Compound, Space group, Case, Method, Remark, Result
PtAg5, P4/mmm, "(110) surface, 4.0 Å film", MACE-MPA-0 (machine-learned potential), -, E_surf 0.97 J/m2
Cu2GeS2Se, "Imm2, orthorhombic", "point defect Mg_{Cu}, 1 in 10", DFT-PBEsol, -, ΔE_sub -1.29 eV
Cl6CrRbV, "P312, trigonal", -, DFT-r2SCAN, -, net magnetization 0.67 μ_B/atom
PbTe2, "Pnnm, orthorhombic", -, DFT-r2SCAN, -, heat of formation -0.26 eV/atom
Fe5Ge3Mn, "P-31m, trigonal", "point defect Ti_{Mn} (8-fold site), 1 in 4", DFT-r2SCAN, -, D(E) averaged from about 0.4 eV below to about 0.4 eV above EF 0.668 states/eV per atom; spin polarization ratio near the Fermi energy -45.76 %; total magnetization of the cell 56.25 μ_B; largest single-site spin moment (m_max) 3.320 μ_B
CuAl2-type AgIn2, -, "point defect Be_{In}, 1 in 16", r2SCAN+SOC, -, ΔE_sub 1.37 eV
AlTi2W, "Fm-3m, cubic", -, AM05, -, D(E) averaged from about 0.2 eV below to about 0.2 eV above EF 0.700 states/eV per atom; average Fermi velocity 3.167 10⁵ m/s
BiGaMg2O6, "R3, rhombohedral", "point defect V_{Ga}^{0}, 40-atom cell, from the pure elements", DFT-PBEsol, -, formation energy 9.81 eV
Pt2Pd2Ni5, C2/m, "(100) surface, 15.6 Å film", HISS, doubtful: it includes the strain energy of another functional's geometry, E_surf 1.44 J/m2
Ag2RhZn5 (100) surface, "I4/mmm, tetragonal", 5.9 Å film, DFT-PBEsol, doubtful, D(E) averaged from about 0.2 eV below to about 0.2 eV above EF 0.364 states/eV per atom
ordered SrGa1.5Al0.5, "P-6m2, hexagonal", -, rMGGAC, -, D(E) averaged from about 0.4 eV below to about 0.4 eV above EF 0.400 states/eV per atom
InNb3, "Pm-3n, cubic", "point defect Pb_{In}, 1 in 8", DFT-r2SCAN, -, unit cell dimension a 5.313 Å; ⟨d⟩ from the doped site to its 12 NNs 2.992 Å; relative change in volume per atom 0.349 %
Al5InSb6, "Pm, monoclinic", "point defect Ti_{Al} (site 3 of 5), 1 in 10", DFT (LDA), -, total magnetization of the cell 0.999 μ_B; largest single-site spin moment (m_max) 0.817 μ_B
AuCuSn2, "P-3m1, trigonal", -, DFT-HSE06, -, D(E) averaged from about 0.4 eV below to about 0.4 eV above EF 0.276 states/eV per atom
CN2Na2 (010) surface, "C2/m, monoclinic", 14.8 Å film, DFT-r2SCAN, -, E_surf 0.35 J/m2
Ba3Sr2CaO6, P-62m, -, HSEsol, -, computed energy gap 4.03 eV
AlNiSc2 (110) surface, "P4/mmm, tetragonal", 6.8 Å film, HSEsol, -, computed energy gap 0.00 eV
CNNb2, "P-6m2, hexagonal", -, DFT-PBEsol, -, D(E) averaged from about 0.2 eV below to about 0.2 eV above EF 0.421 states/eV per atom
CMo5N7Nb3, "Pm, monoclinic", "point defect Nb_{Mo}^{0} (site 1 of 5), 32-atom cell, from the pure elements", r2SCAN+SOC, doubtful: it includes the strain energy of another functional's geometry, formation energy -1.47 eV
Sr3Rh2Zn, R-3c, "neutral Sr interstitial, 24-atom cell", DFT-r2SCAN, "doubtful: the average over energy may be far from the value at the Fermi level itself, and can even change the other way", D(E) averaged from about 0.4 eV below to about 0.4 eV above EF 0.457 states/eV per atom
Ni3Sr2, -, "(100)-oriented slab, about 8 Å thick, with Ba for the outermost Sr", DFT-HSE06, "doubtful: the cells may be in different spin or electronic states, so their differences needn't come from the stated change", D(E) averaged from about 0.2 eV below to about 0.2 eV above EF 0.236 states/eV per atom
Au4InSrZn, -, "(100)-oriented slab, about 7 Å thick, with Pt for the outermost Au", HISS, -, workfunction 3.85 eV
FeO3Rb3, "C2/m, monoclinic", "point defect Mg_{Fe}, 1 in 6", DFT (LDA), -, total magnetization of the cell 4 μ_B; largest single-site spin moment (m_max) 3.777 μ_B
Co2NiRh (100) surface, "I4/mmm, tetragonal", 7.1 Å film, vdW-DF2, -, workfunction 5.12 eV
GaSi3Sr4, "Pmm2, orthorhombic", "point defect Sn_{Ga}, 1 in 4", DFT-r2SCAN, -, ΔE_sub -0.33 eV
BaCo2N2 (101) surface, "I4/mcm, tetragonal", 5.0 Å film, vdW-DF2, -, computed energy gap 0.00 eV
CMg2Ni4 (001) surface, "I4_1/amd, tetragonal", 11.2 Å film, DFT-r2SCAN, -, workfunction 4.02 eV
C5HfWZr3, "R3m, rhombohedral", -, DFT-r2SCAN, "doubtful: the cells may differ in a second way, such as a distortion that only some of them made, so their differences needn't come from the stated change", D(E) averaged from about 0.4 eV below to about 0.4 eV above EF 0.208 states/eV per atom
lithium niobite (LiNbO2), -, "point defect Na_{Nb}, 1 in 8", DFT-r2SCAN, -, unit cell dimension a 2.929 Å; lattice parameter c 10.33 Å; ⟨d⟩ from the doped site to its 6 NNs 2.207 Å; relative change in volume per atom 0.824 %
HfTaS2Te2, P3m1, -, N12, -, D(E) averaged from about 0.4 eV below to about 0.4 eV above EF 0.452 states/eV per atom
Au4ZnCdSi2Se8, Pm, -, DFT-HSE06, -, heat of formation -0.35 eV/atom
Fe2Hf3Si4 (010) surface, "C2/m, monoclinic", 5.8 Å film, PBEsol+DMFT, -, largest long-lived d-shell local moment in the paramagnetic state 1.956 μ_B; maximum short-time (τ = 0) d-shell moment 2.338 μ_B